{"compound": "MgVOs2C4", "space_group": "P4mm, #99", "method": "PET-OMAD-S (machine-learned potential)", "lowest optical phonon at the zone centre (negative if imaginary) [cm⁻¹]": -181.8}
{"compound": "ZrPdS4", "space_group": "P2/m, #10", "method": "rVV10", "lowest optical phonon at the zone centre (negative if imaginary) [cm⁻¹]": -83.43}
{"compound": "RbZnCO3F", "space_group": "P-6m2, #187", "method": "DFT (LDA)", "lowest optical phonon at the zone centre (negative if imaginary) [cm⁻¹]": -391.9}
{"compound": "GaVC2", "space_group": "P63mc, #186", "method": "DFT-PBE", "lowest optical phonon at the zone centre (negative if imaginary) [cm⁻¹]": 81.09}
{"compound": "cuprite (Cu2O)", "system": "(001) plane strained biaxially by +4.5%", "method": "DFT-r2SCAN", "remark": "doubtful", "lowest optical phonon at the zone centre (negative if imaginary) [cm⁻¹]": 59.01}
{"compound": "C11b NbSi2", "system": "(001) plane strained biaxially by -0.5%", "method": "DFT (LDA)", "lowest optical phonon at the zone centre (negative if imaginary) [cm⁻¹]": 273.7}
{"compound": "InGaPAs", "space_group": "P3m1, #156", "system": "(11-20) plane strained biaxially by +0.5%", "method": "PET-OMat-S+D3(BJ) (machine-learned potential)", "lowest optical phonon at the zone centre (negative if imaginary) [cm⁻¹]": 47.76}
{"compound": "wurtzite CdSe", "space_group": "P63mc", "system": "+3% uniaxial strain along [0001], other dimensions held", "method": "optB88-vdW", "lowest optical phonon at the zone centre (negative if imaginary) [cm⁻¹]": 29.22}
{"compound": "HfSSe", "space_group": "P3m1", "method": "rev-vdW-DF2", "lowest optical phonon at the zone centre (negative if imaginary) [cm⁻¹]": 107.5}
{"compound": "Pb4SSe3", "space_group": "P4/mmm, #123", "system": "ε = -4.5% along [001], all other strain components zero", "method": "GFN1-xTB (tight binding)", "lowest optical phonon at the zone centre (negative if imaginary) [cm⁻¹]": -96.70}
{"compound": "Ag2Ge2O3", "space_group": "R-3m, #166", "system": "P = 3 GPa", "method": "PET-OMAD-S (machine-learned potential)", "lowest optical phonon at the zone centre (negative if imaginary) [cm⁻¹]": -148.0}
{"compound": "Ca3TiCAs2", "space_group": "P-6m2, #187", "method": "SevenNet-l3i5 (machine-learned potential)", "remark": "not the ground state", "lowest optical phonon at the zone centre (negative if imaginary) [cm⁻¹]": 65.97}
{"compound": "TaB2", "space_group": "P6/mmm, #191", "system": "in the VB2 lattice", "method": "optB88-vdW", "lowest optical phonon at the zone centre (negative if imaginary) [cm⁻¹]": 516.5}
{"compound": "InGaSe2", "space_group": "R3m", "system": "at 2 GPa", "method": "DFT (LDA)", "lowest optical phonon at the zone centre (negative if imaginary) [cm⁻¹]": 49.45}
{"compound": "BiGaO3", "space_group": "C2/m, #12", "method": "MACE-MPA-0 (machine-learned potential)", "lowest optical phonon at the zone centre (negative if imaginary) [cm⁻¹]": 39.75}
{"compound": "Zr2TiN3", "space_group": "Immm, #71", "method": "PET-OMat-S (machine-learned potential)", "lowest optical phonon at the zone centre (negative if imaginary) [cm⁻¹]": 151.6}
{"compound": "HfZrN2", "space_group": "P4/mmm, #123", "system": "uniaxial strain ∥ [100]: -1%", "method": "DFT-PBEsol", "lowest optical phonon at the zone centre (negative if imaginary) [cm⁻¹]": 177.6}
{"compound": "TaPt3", "space_group": "Pm-3m, #221", "method": "DFT (LDA)", "lowest optical phonon at the zone centre (negative if imaginary) [cm⁻¹]": 106.3}
{"compound": "In2GaSb2P", "space_group": "Imm2", "method": "MACE-MPA-0 (machine-learned potential)", "lowest optical phonon at the zone centre (negative if imaginary) [cm⁻¹]": 44.44}
{"compound": "BPS4", "space_group": "I222, #23", "system": "(001) plane strained biaxially by +2.4%", "method": "r2SCAN+D3(BJ)", "lowest optical phonon at the zone centre (negative if imaginary) [cm⁻¹]": 81.20}
{"compound": "Li3VO4", "space_group": "Pmn21", "method": "DFT-PBEsol", "lowest optical phonon at the zone centre (negative if imaginary) [cm⁻¹]": 141.3, "mean electronic relative permittivity": 3.248, "long-wavelength refractive index (mean over directions)": 1.802}
{"compound": "InRuSn4", "space_group": "I4/mcm, #140", "method": "DFT-PBE", "lowest optical phonon at the zone centre (negative if imaginary) [cm⁻¹]": 22.31}
{"compound": "GaAl3As4", "space_group": "Amm2, #38", "system": "(100) plane strained biaxially by +2.4%", "method": "GFN1-xTB (tight binding)", "lowest optical phonon at the zone centre (negative if imaginary) [cm⁻¹]": 44.04}
{"compound": "YHF", "space_group": "F-43m, #216", "system": "P = 4 GPa", "method": "MACE-MPA-0 (machine-learned potential)", "lowest optical phonon at the zone centre (negative if imaginary) [cm⁻¹]": 194.9}